Within PBEsol on rescaled r²SCAN geometries, a free-standing (110) slab, 0.67 nm thick, of rhodium (Fm-3m, cubic) (5 atomic layers, with 9.8 N atoms/nm² adsorbed in an ordered layer on the top face) (remark: functionals differ widely on its moments) is found to have a max. site magnetic moment of 0.00 Bohr magnetons.

Within r²SCAN, cleavage on the (111) plane of Si (Fd-3m) (cut between atomic planes 2.36 Å apart) is found to have a maximum local magnetic moment at a rigid opening of 1.9 Å of 0.22 Bohr magnetons, a maximum local magnetic moment at a rigid opening of 2.6 Å of 0.25 Bohr magnetons, a maximum local magnetic moment at a rigid opening of 3.6 Å of 0.26 Bohr magnetons and a maximum local magnetic moment at large rigid separation of 0.26 Bohr magnetons.